Computed values

When Nb3Se (Pm-3n) is calculated with HSE06, the electronic DOS in a window of about ±0.2 eV centered on the Fermi energy is 0.498 states/eV per atom.